Compound, Symmetry, System, Theory, Remark, Result
amorphous Si3N4 with 4.3 NH2 and 4.3 NH per nm², -, "C atom (in C5HF6O2, which has no bond to the surface; bonded to 3 F and C; one of 2 alike) of reacted hexafluoroacetylacetone (enol) (split into C5HF6O2 (with no bond to the surface) and H (on N)), coverage 0.86 per nm²", HSE06 ΔSCF on r2SCAN+rVV10 geometries, "not checked against measurements; one small patch, and a learned potential made the glass; the surface is metastable, as it has a lower form; other products may be lower", "C 1s core-level shift relative to C bonded to 3 F and C in gas-phase Hhfac, averaged over 2 such atoms -2.83 eV"
"La2O3(0001) (hexagonal, hydroxylated, 10.0 OH/nm²)", -, "surface O atom (bonded to H and 2 La, and to Ti of the adsorbate; level with the adsorbate-free surface's top heavy atom; one of 2 alike) beside the adsorbed product of the step O-H* + TiCl4 → O-TiCl3* + HCl, at a coverage of 0.83/nm²", r2SCAN on r2SCAN+rVV10 geometries, "one of several forms of this termination; the surface is metastable, as it has a lower form; the product may have lower forms", atoms-in-molecules (AIM) charge on O in the ground state -1.30 e; range of initial-state O 1s core-level shifts among like atoms (max − min) 0.13 eV
CaMgSi2O6 (amorphous), -, "reaction Ca-O + NH3 → Ca-NH2 + H-O of one molecule with one Ca-O bond, reacting bond 2.31 Å long, chosen for low transition-state and product energies, attacked atom Ca bonded to 6 O, leaving atom O bonded to 1 Si and 2 Ca, angles 108° and 132° to the bond", transition-state theory on r2SCAN+rVV10, "not checked against measurements; a learned potential made the glass; other bonds change too; includes the molecule's move from another atom, where it may react more easily; the attacked bond doesn't fully break; no tunnelling or back reaction", log10(A/s⁻¹) at 25 °C (ZPE term included in A) 14.5; log10(A/s⁻¹) at 400 °C (ZPE term included in A) 13.8; log10(A/s⁻¹) at 900 °C (ZPE term included in A) 13.6
Si4O5N2 layer on the (001) surface of silicon, -, O atom (bonded to 1 B at 1.37 Å and 1 Si at 1.66 Å with an angle of 144°; bonded to the added B; 5.4 Å into the amorphous Si4O5N2 from the interface) at a Si dangling bond (backed by two N and one O) with B in place of the Si (charge 0; 4.0 Å into the amorphous Si4O5N2 from the interface) in a stack, HSE06 ΔSCF, atoms' shifts narrowly missed their lab check; one small model of the interface, O 1s core-level shift relative to the same atom in the defect-free structure 0.11 eV
CH2OH adsorbed on Ru(10-15) precovered with 1.8 (EtCp) per nm², -, 1.69 nm² cell, rev-vdW-DF2, -, sum of net atomic Bader charges over the adsorbate -0.30 e; work-function difference between the surface with and without the adsorbate 0.07 eV; largest harmonic frequency of the adsorbed species 3350 cm-1
monoclinic HfO2, P21/c, "Be on Hf's site, charge -1, spin 1/2, about C1 symmetry, nucleus: Hf with 7 O at 2.03 to 2.24 Å, 2.24 Å from the atom with the most spin", PBEsol on HSE06 geometries, this charge is never the stable one, net unpaired spin inside the atomic Voronoi polyhedron -0.005 electrons
amorphous Ga-Zn mixed oxide with a molar Ga-to-Zn ratio of 1:5, -, "O atom (bonded to 4 Zn; 3.16 Å from the defect) at an O vacancy (charge 0; the missing O was bonded to 1 Ga and 3 Zn; nearest metals Zn at 1.5 Å, Zn at 1.6 Å, Zn at 1.6 Å, Ga at 2.6 Å and Zn at 3.2 Å)", DFT (r2SCAN), not checked against measurements; a learned potential made the glass; with the core hole its sign may differ, initial-state O 1s core-level shift (CLS) from the mean O binding energy in the defect-free film -0.35 eV; initial-state O 1s core-level binding energy shift relative to the same atom in the defect-free structure -0.22 eV
Cu(111) (clean surface), -, "surface Cu atom (bonded to 9 Cu, and to N of the adsorbate; 0.2 Å above the adsorbate-free surface's top heavy atom) beside intact adsorbed SiMe3(NH2), at a coverage of 1.14/nm²", r2SCAN ΔSCF on r2SCAN+rVV10 geometries, "its lab check passed, but had no case like this", "binding energy of the Cu 2p3/2 photoemission line (zero at the Fermi level, calibrated using one measured line) 932.49 eV; Cu 2p3/2 binding energy shift relative to the substrate peak -0.32 eV; initial-state term of ΔE_B(Cu 2p3/2) relative to the substrate line -0.25 eV; final-state (screening) contribution to the Cu 2p3/2 binding energy shift from the substrate line -0.07 eV"
N(CH3)2* dissociating to CH3NCH2* + H* on Al/Cu-terminated η2-CuAl(001) (b < c < a), -, -, optB88-vdW//rev-vdW-DF2, not checked against measurements, reaction energy with each species adsorbed separately 0.02 eV
"initially bare tetragonal SrTiO3(001), SrO-ended, after replacing 9.9 O per nm² by S", -, 1.21 nm² surface cell, r2SCAN+rVV10, "the slab may be too thin; this coverage is unstable against its neighbours, or a lower structure was missed", broken back-bond count per simulation cell 0
GaN with Si3N4 films on its polar faces, -, N atom (bonded to 2 Si at 1.74 to 1.75 Å and 1 Ga at 1.97 Å; 0.0 Å from the defect's centre; 1.3 Å into the amorphous Si3N4 from the interface at the Ga face (0001) of GaN) at an N dangling bond (backed by two Si and one Ga) (charge 0; spin moment 1 μB; 1.3 Å into the amorphous Si3N4 from the interface at the Ga face (0001) of GaN) in a stack, HSE06 ΔSCF, atoms' shifts narrowly missed their lab check; one small model of the interface; the mean of any spin-split line; the carrier is trapped on other atoms nearby, N 1s core-level shift relative to the same atom in the defect-free structure -1.76 eV
Pt(CH3)Cl(CO)2 + HCl → PtCl2(CO)2 + CH4 protolysis transition state in the gas phase, -, S = 0 pathway, ωB97X-D3(BJ), -, incipient H–C bond distance 1.29 angstrom; H–C Mayer bond order (forming bond) 0.48